formula, theory, remark, base-10 logarithm of the forward reaction rate constant in s⁻¹ at 200 °C, base-10 logarithm of the forward reaction rate constant in s⁻¹ at 300 °C, base-10 logarithm of the forward reaction rate constant in s⁻¹ at 400 °C
*RuO(C6H6) → *Ru(C6H6) + *O over Ru(10-15), harmonic transition-state theory on RPBE//rev-vdW-DF2, "a bond is so stretched that an adsorbate may be little more than its pieces; the barrier may be too low, as DFT didn't follow the whole path", 10.4, 10.9, 11.3